{"compound": "Co2Pd", "space_group": "Immm", "system": "+1.5% equibiaxial strain in (001)", "method": "SevenNet-0 (machine-learned potential)", "remark": "doubtful: it relaxed to a cell whose proportions differ from the given one's by over 8%", "mean atomic volume [Å³ per atom]": 13.0}